Simulation summary

Within r2SCAN meta-GGA, L12 VPd3 (remark: not the ground state) is found to have an energy of formation of -0.27 eV/atom.
monoclinic PtCoMn4 (P2_1/m, No. 11) was studied in HSE06 hybrid DFT (remark: doubtful), where its energy of formation equals -0.23 eV/atom.
Within MACE-MPA-0 (machine-learned potential), cubic Sc2CoGa (Fm-3m, No. 225) (remark: not the ground state) is found to have an energy of formation of -0.46 eV/atom.
orthorhombic Ac4Cu2Ag2O4SeS3 (Fmm2, No. 42) was studied in r2SCAN meta-GGA, where its energy of formation equals -2.23 eV/atom.
Within MACE-MPA-0 (machine-learned potential), monoclinic Nb8BC3 (C2/m, No. 12) is found to have an energy of formation of -0.46 eV/atom.
Within MS-PBEl, Cs2PbCl2Br2 (I4/mmm) (remark: doubtful: it includes the strain energy of another functional's geometry) is found to have an energy of formation of -1.59 eV/atom.
AgGaSTe (I212121) was studied in GGA-PBEsol, where its energy of formation equals -0.34 eV/atom.
rhombohedral Mg2Sc2Pt3 (R-3m, No. 166) was studied in MS1 (remark: doubtful: it includes the strain energy of another functional's geometry), where its energy of formation equals -1.03 eV/atom.